Calculated properties

Crystal & Space group & Theory & Magnetic moment [μB/atom] \\
\hline
AuNbSbTe$_4$ & Amm2, no. 38 & r2SCAN+rVV10 & 0.00 \\
niobium(III) oxide & P4/m, no. 83 & r²SCAN & 0.00 \\
Ga$_2$TiS$_5$ (gallium titanium sulfide) & Pnma, no. 62 & r2SCAN+rVV10 & 0.00 \\
AlCrO$_2$ (aluminum chromium oxide) & R$\bar{3}$m, no. 166 & r²SCAN & 0.00 \\
FeB-type TiSi & Pnma & r²SCAN & 0.00 \\
BaSrCa$_2$Si$_2$ (barium strontium calcium silicide) & Pmc2$_1$, no. 26 & r²SCAN & 0.00 \\
OsIrB$_2$ (osmium iridium boride) & P$\bar{6}$m2, no. 187 & r²SCAN & 0.00 \\
Ga$_2$TaO$_3$ (gallium tantalum oxide) & Cmcm, no. 63 & r²SCAN & 0.00 \\